DFT results

DFT-HSE06 run on Ga2Gd6CO (space group Fm-3m, No. 225) (remark: doubtful: the cell and its end members may not have kept one structure) finished: mixing energy relative to Gd3GaO and Gd3GaC in the Pm-3m structure = -65.20 meV per atom